{"compound": "MgPt2Ga", "space_group": "I4/mmm", "method": "mBEEF", "electronic DOS in a window of about ±0.2 eV centered on the Fermi energy [states/eV per atom]": 0.190, "mean Fermi velocity ⟨vF⟩ [10⁵ m/s]": 11.74}
{"compound": "Nb4W", "space_group": "I4/m", "method": "DFT (PBEsol)", "remark": "without LO-TO splitting", "highest-frequency Γ mode without LO–TO splitting [cm⁻¹]": 226}
{"compound": "CoTeI", "space_group": "No. 59", "system": "ε_[100] = +0.8%, uniaxial", "method": "PBEsol+DMFT", "largest lasting magnetic moment of any d shell in the paramagnetic regime [Bohr magnetons]": 0.197, "largest instantaneous d-shell magnetic moment [Bohr magnetons]": 1.358, "quasiparticle mass renormalization": 1.542}
{"compound": "AgInGeSe₄", "space_group": "No. 82", "system": "ε_[001] = +0.5%, uniaxial", "method": "DFT (PBEsol)", "calculated Eg [eV]": 0.8, "expt.": "unstrained AgInGeSe4 (tetragonal): band gap = 1.58 eV"}
{"compound": "ZnRuGa", "space_group": "Pmmm", "method": "LAK", "mean atomic volume [Å³/atom]": 18}
{"compound": "La₂CaTiO₆", "space_group": "No. 148", "method": "MS0", "mean atomic volume [Å³/atom]": 14}
{"compound": "half-Heusler ZrRuSb", "method": "vdW-DF2", "mean atomic volume [Å³/atom]": 23}
{"compound": "ordered Sr₀.₅Ca₀.₅Te", "space_group": "No. 160", "method": "DFT (PBEsol)", "remark": "without LO-TO splitting", "highest-frequency Γ mode without LO–TO splitting [cm⁻¹]": 207}
{"compound": "ilmenite-type NaMnCl₃", "system": "biaxially strained by -3% in the (11-20) plane", "method": "r2SCAN meta-GGA", "total magnetic moment per atom [μB per atom]": 1.0}
{"compound": "CaPdH₂", "space_group": "No. 166", "method": "PET-OMat-S (machine-learned potential)", "lowest zone-center optical phonon frequency (negative if imaginary) [cm⁻¹]": 125.9}
{"compound": "Zn₃S₂Se", "space_group": "No. 156", "system": "biaxially strained by +1.5% in the (0001) plane", "method": "PBE0@PBE", "calculated Eg [eV]": 3.4}
{"compound": "ordered CaI₀.₅Cl₁.₅", "space_group": "No. 8", "method": "DFT-LDA", "remark": "doubtful: it includes the strain energy of another functional's geometry", "E_f [eV atom⁻¹]": -2.4}
{"compound": "Si₄GeC₃", "space_group": "No. 215", "method": "DFT (PBEsol)", "mean atomic volume [Å³/atom]": 13}
{"compound": "Sc3CoAl3Si2", "space_group": "P-62m", "method": "DFT-LDA", "mean atomic volume [Å³/atom]": 16}
{"compound": "ZrMo₂AlN₄", "space_group": "No. 156", "method": "PET-OMAD-S (machine-learned potential)", "remark": "without LO-TO splitting", "highest-frequency Γ mode without LO–TO splitting [cm⁻¹]": 876}
{"compound": "Sn₃TaC", "space_group": "No. 221", "method": "HISS", "incompressibility [GPa]": 109}